DFT results

HSE06 on r2SCAN geometries gives a Ga atom (bonded to 5 O at 1.88 to 2.06 Å) in Ga2O3 (amorphous) (defect-free, quenched sample 4) (remark: such values missed their lab check; a learned potential made the glass) a ⁷¹Ga NMR quadrupolar coupling parameter C_Q of 17.5 MHz.
r2SCAN+rVV10 gives pseudomorphic Co on bare cubic TaN(100) (remark: this method missed its lab check on wetting; includes a change of the substrate itself; a soft, vacancy-free slab, unlike the real crystal; the slab's layers can slide, which moves energies by 0.2 eV; the reference is hcp Co, though this method puts fcc lower) a ΔE_f (ML 3) per atom vs. unstrained bulk metal of 0.17 eV.